DFT results

According to r2SCAN with HSE06 band edges, an O vacancy (V<sub>O</sub>) in tetragonal Y<sub>2</sub>O<sub>2</sub>Te in I4/mmm (remark: further charges may be stable) has a zero phonon line (electron capture at charge +2) of 1.13 eV, a relaxation energy (electron capture at charge +2) of 0.78 eV, a mean phonon energy (electron capture at charge +2) of 36 meV, a lower bound on the Huang Rhys factor (electron capture at charge +2) of 21.4 and a classical barrier to nonradiative capture (electron capture at charge +2) of 0.04 eV.
According to HSE06, a configurationally random alloy of Ag<sub>0.375</sub>Cu<sub>0.625</sub>AlSe<sub>2</sub> in I-42d has a computed band gap of 2.21 eV.
According to r2SCAN, the (1 1 0) surface of Cr<sub>2</sub>AlB<sub>2</sub> MAB phase (terminated by half a plane of Al, with B beneath) has a surface energy of 3.21 J/m2.
At the r2SCAN with HSE06 band edges level, Si vacancy in CaAl2SiO6 in Cc (in the growth that favours it most) (remark: further charges may be stable) shows a formation energy with Fermi level in mid gap of 3.01 eV.